With vdW-DF2, we obtain for CoGe<sub>2</sub> (Cmce, no. 64) a DOS within ~0.4 eV of E<sub>F</sub> of 0.466 states/eV per atom. With LDA, we obtain for NbTaO<sub>4</sub> (Pmn2<sub>1</sub>, no. 31) a DOS within ~0.4 eV of E<sub>F</sub> of 0.439 states/eV per atom. With r2SCAN+rVV10, we obtain for GaMgCr<sub>4</sub> (P4/nmm, no. 129) (remark: not the ground state; doubtful: the cells may be in different spin or electronic states, so their differences needn't come from the stated change) a DOS within ~0.4 eV of E<sub>F</sub> of 0.435 states/eV per atom. With HSE06+D3(BJ), we obtain for C<sub>20</sub>H<sub>20</sub>F<sub>6</sub>O<sub>4</sub>PS<sub>12</sub> (P-1, no. 2) (6 GPa) a DOS within ~0.4 eV of E<sub>F</sub> of 0.046 states/eV per atom. With PBEsol, we obtain for Nb<sub>4</sub>SiC<sub>3</sub> MAX phase a DOS within ~0.4 eV of E<sub>F</sub> of 0.444 states/eV per atom. With rVV10, we obtain for WV<sub>2</sub>TaTe<sub>8</sub> (Imm2, no. 44) (constrained to the TaNb<sub>2</sub>WTe<sub>8</sub> lattice) a DOS within ~0.4 eV of E<sub>F</sub> of 0.590 states/eV per atom, a spin polarization near E<sub>F</sub> of -0.29 % and a largest local spin magnetic moment μ<sub>spin</sub> of 1.070 μB. Calculations on Pt<sub>2</sub>Sn<sub>2</sub>TiTe<sub>10</sub> (P3m1, no. 156) with mBEEF yield a DOS within ~0.4 eV of E<sub>F</sub> of 0.436 states/eV per atom. With optB88-vdW, we obtain for Au4In3Sn3Sb2 (R3m) (+0.5% biaxial strain in the (0001) plane) a DOS within ~0.4 eV of E<sub>F</sub> of 0.436 states/eV per atom. Calculations on Ru2PdNiSiGe3 (P1) (P1 order with 17% unlike pairs) with N12 yield a DOS within ~0.4 eV of E<sub>F</sub> of 0.380 states/eV per atom. Calculations on In<sub>7</sub>Pt<sub>3</sub> (Im-3m, no. 229) with PBEsol (remark: doubtful) yield a DOS within ~0.4 eV of E<sub>F</sub> of 0.284 states/eV per atom. Calculations on Al<sub>5</sub>Ni<sub>6</sub>Ge (Cmmm, no. 65) with r2SCAN yield a DOS within ~0.4 eV of E<sub>F</sub> of 0.385 states/eV per atom. With LDA, we obtain for Ge<sub>3</sub>Pb<sub>4</sub>C<sub>5</sub> (P3m1, no. 156) a DOS within ~0.4 eV of E<sub>F</sub> of 0.309 states/eV per atom. With PBEsol, we obtain for Ga<sub>8</sub>Pt<sub>6</sub>Si (R-3, no. 148) a DOS within ~0.4 eV of E<sub>F</sub> of 0.210 states/eV per atom. Calculations on Au6In5Bi (R32) with optB86b-vdW yield a DOS within ~0.4 eV of E<sub>F</sub> of 0.376 states/eV per atom. With PBEsol, we obtain for Al<sub>3</sub>NiPt<sub>2</sub> (Ibam, no. 72) a DOS within ~0.4 eV of E<sub>F</sub> of 0.509 states/eV per atom and an energy per atom referenced to the P-4m2 atomic arrangement of 11.95 meV/atom. Calculations on HfTi2PdNi3As4 (Pm) with HSE06 yield a DOS within ~0.4 eV of E<sub>F</sub> of 0.180 states/eV per atom. Calculations on NiPd<sub>2</sub> (I4/mmm, no. 139) (NM calculation) with PBEsol yield a DOS within ~0.4 eV of E<sub>F</sub> of 2.053 states/eV per atom and an energy with respect to the ferromagnetically initialized state of 95.09 meV per Ni atom. Calculations on Co3Zn2B2 (Cmmm) (spins ferromagnetic) with HSE06 (remark: doubtful: the cell isn't fully relaxed) yield a DOS within ~0.4 eV of E<sub>F</sub> of 0.174 states/eV per atom, a spin polarization near E<sub>F</sub> of 14.83 % and a largest local spin magnetic moment μ<sub>spin</sub> of 1.868 μB. With r2SCAN, we obtain for Cu<sub>3</sub>FeF<sub>7</sub> (Cmmm, no. 65) (remark: doubtful: the cells may be in different spin or electronic states, so their differences needn't come from the stated change) a DOS within ~0.4 eV of E<sub>F</sub> of 0.453 states/eV per atom, a spin polarization near E<sub>F</sub> of -98.63 % and a largest local spin magnetic moment μ<sub>spin</sub> of 4.109 μB. With r2SCAN+D3(BJ), we obtain for Pb<sub>2</sub>VTiS<sub>8</sub> (P-3m1, no. 164) a DOS within ~0.4 eV of E<sub>F</sub> of 0.315 states/eV per atom, a spin polarization near E<sub>F</sub> of 65.11 % and a largest local spin magnetic moment μ<sub>spin</sub> of 1.448 μB. Calculations on ZnPt<sub>5</sub>Fe<sub>2</sub> (I4/mmm, no. 139) (collinear AFM, moments changing sign from one (100) plane to the next) with HSE06 yield a DOS within ~0.4 eV of E<sub>F</sub> of 0.340 states/eV per atom and a largest local spin magnetic moment μ<sub>spin</sub> of 3.700 μB. With r2SCAN-L, we obtain for Ti3VC2P2 (P-3m1) (+3.6% uniaxial strain along [0001]) a DOS within ~0.4 eV of E<sub>F</sub> of 0.471 states/eV per atom. Calculations on BiCu<sub>2</sub>Mg<sub>2</sub>Sb (P-4m2, no. 115) with PBEsol yield a DOS within ~0.4 eV of E<sub>F</sub> of 0.167 states/eV per atom, a G<sub>H</sub> of 35.01 GPa, a modulus of elasticity (Hill average) of 89.87 GPa, an elastic stiffness coefficient c<sub>11</sub> of 115.6 GPa, an elastic stiffness coefficient c<sub>12</sub> of 43.02 GPa and an elastic stiffness coefficient c<sub>13</sub> of 49.37 GPa. With r2SCAN, we obtain for MgFeCl6 (R-3) (spins alternating (10-11) planes) a DOS within ~0.4 eV of E<sub>F</sub> of 0.388 states/eV per atom and a largest local spin magnetic moment μ<sub>spin</sub> of 3.352 μB.